Calculated properties

Q: What does r2SCAN give for HfZr in P-6m2?
A: The second-largest principal plasma energy ħω_p as a fraction of the largest is 1, the flat-surface absorptance averaged over the solar spectrum is 40 %, the light transmittance τ_v of a layer of thickness 10 nm under daylight illumination is 15 %, the Q_LSP (−ε′/ε″) at 633 nm is 0.00, the optical reflectivity at a wavelength of 633 nm is 59 % and the polarization-dependent reflectance difference (633 nm) is 18 points.

Task: estimate the r2SCAN+rVV10 result for ScTe in No. 194.
Answer: heat of formation -1.35 eV per atom

In experiments on TiO2 (phase not stated), the thermal conductivity is 8.48 W/(m K) (polycrystal, 300 K).
Task: estimate the Boltzmann equation in PET-MAD, on a structure that the potential relaxed and DFT didn't result for TiO₂ in No. 12 (temperature: 300).
Answer: average κ_L at 300 K (MLIP, BTE) 7.53 W/mK, κ_L along the highest-κ_L direction (BTE, MLIP, 300 K) 9.84 W/mK, LTC in the most thermally resistive direction at 300 K from the phonon Boltzmann equation with MLIP force constants 6.09 W/mK, κ_L anisotropy (max/min) at 300 K from the phonon BTE with an ML potential 1.62, mean lattice contribution to the thermal conductivity at 300 K with all elements monoisotopic (Boltzmann equation, machine-learnt potential) 7.55 W/mK and mode-averaged relative phonon linewidth ⟨Γ/ω⟩ (MLFF + BTE, 300 K) 3.13 %

Task: estimate the r2SCAN+rVV10 result for Rb4Mn3ZrO2F10 in P4/mmm.
Answer: bulk modulus K 88 GPa

Q: What does HSE06 give for Cu₂CdSnSe₂S₂ in No. 5?
A: The computed smallest direct gap is 0.86 eV.

Q: What does phonons alone in r2SCAN, at 300 K give for 6R-CaSi₂ in No. 166?
A: The r2SCAN electron mean free path at 300 K is 21.8 nm.

Task: estimate the Boltzmann equation in r2SCAN result for Cs₆Rb₂HfSnO₈ in No. 1.
Answer: mean relative phonon linewidth at 300 K (BTE, r2SCAN) 17.10 %

Task: estimate the HSE06 result for NaBa₂GaSe₄ in No. 62.
Answer: computed smallest direct gap 3.09 eV